{"compound": "YS2", "space_group": "P42/mnm, tetragonal", "method": "TASK", "electronic DOS in a window of about ±0.2 eV centered on the Fermi energy [states/eV per atom]": 1.268}
{"compound": "ordered Hf0.5Zr0.5Mo2O8", "space_group": "C2, monoclinic", "system": "biaxial ε_∥ = +1%, (001) plane", "method": "DFT (PBEsol)", "remark": "doubtful: two programs disagree under PBEsol", "optical reflectivity at a wavelength of 589 nm [%]": 19.62, "imaginary part of the refractive index at 193 nm": 1.265}
{"compound": "ZrPt6Ag", "space_group": "P4/mmm, tetragonal", "method": "EAM (force field)", "modulus of rigidity (Hill average) [GPa]": 29.75, "VRH Young's modulus [GPa]": 84.77, "elastic stiffness c11 [GPa]": 206.7, "elastic stiffness c12 [GPa]": 172.2, "elastic stiffness c13 [GPa]": 178.6, "elastic stiffness c33 [GPa]": 228.8}
{"compound": "MnFeZrGe2", "space_group": "I-4m2, tetragonal", "system": "biaxial ε_∥ = +3%, (110) plane", "method": "r2SCAN meta-GGA", "calculated band gap [eV]": 0.00}
{"compound": "LiNGeO", "space_group": "R-3", "method": "DFT (PBEsol)", "hole effective mass m_h* harmonically averaged over directions [m_0]": 1.295}
{"compound": "Y3Rh2ZnIn3", "space_group": "P-62m, hexagonal", "method": "r2SCAN meta-GGA", "calculated band gap [eV]": 0.00}
{"compound": "ordered In0.2Ga0.8P0.4As0.6", "space_group": "Imm2, orthorhombic", "method": "r²SCAN+rVV10", "hole effective mass m_h* harmonically averaged over directions [m_0]": 0.155}
{"compound": "P", "space_group": "R-3m", "method": "DFT-LDA", "hole effective mass m_h* harmonically averaged over directions [m_0]": 1.476, "observed": "P (black phosphorus, orthorhombic, Cmce): hole mass = 0.238 m_e (single crystal, cyclotron mass in the a-c plane, field along b)"}
{"compound": "SnPo", "space_group": "F-43m", "method": "DFT (PBEsol)", "mean atomic volume [Å^3/atom]": 46.5}
{"compound": "Sr2WAgO6", "space_group": "C2/m, monoclinic", "system": "uniaxial [001] strain of +1.2%", "method": "AM05", "electronic DOS in a window of about ±0.2 eV centered on the Fermi energy [states/eV per atom]": 0.318}
{"compound": "Co3Ni4", "space_group": "I4/mmm, tetragonal", "method": "PBEsol+DMFT", "largest lasting magnetic moment of any d shell in the paramagnetic regime [μ_B]": 1.041, "max. instantaneous d moment [μ_B]": 1.662, "quasiparticle mass enhancement 1/Z": 2.318}
{"compound": "CH6BF4N3", "space_group": "R3m, rhombohedral", "system": "under an applied pressure of 1 GPa", "method": "HSE06+D3", "average nearest-neighbor distance [Å]": 1.159, "min. B–1NN distance [Å]": 1.384, "first-shell B bond distance (max.) [Å]": 1.407}
{"compound": "PdIr3GeSi3", "space_group": "R3", "method": "r2SCAN meta-GGA", "formation energy per atom [eV per atom]": -0.42}
{"compound": "K2CdSiTe4", "space_group": "Fmm2, orthorhombic", "method": "r²SCAN+SOC", "remark": "doubtful: it includes the strain energy of another functional's geometry", "relative energy taking the I-42m atomic ordering with 100% unlike-species pairs as zero [meV atom⁻¹]": 32.36}
{"compound": "Sn3Ti3CoSeS", "space_group": "P-6", "method": "PBEsol+DMFT", "calculated band gap [eV]": 0.00}
{"compound": "TaS2", "system": "two-dimensional (2D) nanosheet, in-plane uniaxial ε = -2.4%, ⊥ shortest lattice translation", "method": "DFT-LDA", "electronic DOS in a window of about ±0.2 eV centered on the Fermi energy [states/eV per atom]": 0.772}